Simulation summary

We ran DFT (PBEsol) on grain-boundary diffusion of Al along the (11-21)[1-100] symmetric tilt boundary of hcp Ru (remark: the same calculation in r2SCAN missed its lab check) and found that its segregation energy from its most stable site in bulk Ru (negative if bound) is -0.60 eV.
We ran RPBE on Hf diffusion along the coincidence interface of Ru(0001) with Ti-terminated TiN(111) (matched at 16:13 surface cells, rotated by 13.9°, TiN strained by 0.3% and 0.3%) (remark: the same calculation in r2SCAN missed its lab check; an idealized interface) and found that its segregation energy from its most stable site in bulk Ru (negative if bound) is -0.27 eV.